r2SCAN meta-GGA gives polar orthorhombic (Pca21) Hf0.5Zr0.5O2 with Ba on 3.12% of the cation sites and compensating vacancies on 1.56% of the O sites ((111) film at +1% biaxial strain, one quasi-random Zr16Hf15BaO63 cell, single domain, axis 1 the long one and 3 along the polarization as counted from fluorite) (remark: not checked against measurements) an elastic constant C44 of 84 GPa, an elastic constant C55 of 73 GPa and an elastic constant C66 of 107 GPa.
GGA-PBEsol predicts that polar orthorhombic (Pca21) ZrO2 with Yb on 18.8% of the cation sites and compensating vacancies on 4.69% of the O sites (stress-free, one quasi-random Zr26Yb6O61 cell, single domain, axis 1 the long one and 3 along the polarization as counted from fluorite) (remark: not checked against measurements; the polar phase is strongly distorted) has an elastic constant C44 of 60 GPa, an elastic constant C55 of 59 GPa and an elastic constant C66 of 69 GPa.
r2SCAN meta-GGA gives polar orthorhombic (Pca21) Hf0.5Zr0.5O2 with Ge on 6.25% of the cation sites ((111) film at -2% biaxial strain, one quasi-random Hf15Zr15Ge2O64 cell, single domain, axis 1 the long one and 3 along the polarization as counted from fluorite) (remark: not checked against measurements) an elastic constant C44 of 82 GPa, an elastic constant C55 of 55 GPa and an elastic constant C66 of 108 GPa.
HSE06 hybrid DFT predicts that polar o-ZrO2 co-doped on the cation sublattice with Gd (3.12%) and Nb (3.12%) (stress-free, one quasi-random Zr30GdNbO64 cell, single domain, axis 1 the long one and 3 along the polarization as counted from fluorite) (remark: not checked against measurements) has an elastic constant C44 of 87 GPa, an elastic constant C55 of 79 GPa and an elastic constant C66 of 118 GPa.
r2SCAN meta-GGA predicts that polar orthorhombic (Pca21) ZrO2 with Lu on 6.25% of the cation sites and compensating vacancies on 1.56% of the O sites ((001) film at +2% biaxial strain, one quasi-random Zr30Lu2O63 cell, single domain, axis 1 the long one and 3 along the polarization as counted from fluorite) (remark: not checked against measurements) has an elastic constant C44 of 74 GPa, an elastic constant C55 of 52 GPa and an elastic constant C66 of 84 GPa.
DFT-LDA gives La,F-codoped polar orthorhombic HfO2 (Pca2₁) with La on 3.12% of cation sites and F on 1.56% of anion sites (stress-free, one quasi-random Hf31LaO63F cell, single domain, axis 1 the long one and 3 along the polarization as counted from fluorite) (remark: not checked against measurements) an elastic constant C44 of 93 GPa, an elastic constant C55 of 98 GPa and an elastic constant C66 of 137 GPa.
r2SCAN meta-GGA predicts that polar o-HfO2 co-doped on the cation sublattice with Sc (6.25%) and W (3.12%) (stress-free, one quasi-random Hf29Sc2WO64 cell, single domain, axis 1 the long one and 3 along the polarization as counted from fluorite) (remark: not checked against measurements) has an elastic constant C44 of 94 GPa, an elastic constant C55 of 88 GPa and an elastic constant C66 of 131 GPa.
HSE06 hybrid DFT predicts that polar o-HfO2 co-doped on the cation sublattice with In (12.5%) and Nb (12.5%) (stress-free, one quasi-random Hf24In4Nb4O64 cell, single domain, axis 1 the long one and 3 along the polarization as counted from fluorite) (remark: not checked against measurements) has an elastic constant C44 of 90 GPa, an elastic constant C55 of 72 GPa and an elastic constant C66 of 116 GPa.